Computed values

Compound	Symmetry	System	Method	Formation energy [eV per atom]
Sc₄Zr₄In	I4/mmm, no. 139	-	r²SCAN	-0.07
CrTeO₆	P2₁, no. 4	ISPIN = 1	r2SCAN+rVV10	-1.32
2H-copper aluminum dioxide	P6₃/mmc, no. 194	-	r2SCAN+U	-2.38
Mn11NiP23N	P1	-	r²SCAN	-0.37